Crystal  Theory  Remark  Result
gas-phase ion-pair formation e⁻ + PMe2(SMe) → PMe(SMe)⁺ + CH3⁻ + e⁻  ωB97M-V//ωB97X-D3(BJ)  not checked against measurements  thermochemical threshold energy at 0 K 9.89 eV
CH2CN(CH2)CH2 adsorbed on the Si-terminated NiSi2(111) surface  optB88-vdW//rev-vdW-DF2  the same calculation in rev-vdW-DF2 missed its lab check  formation energy (against CH4(g), NH3(g) and H2(g)) 4.33 eV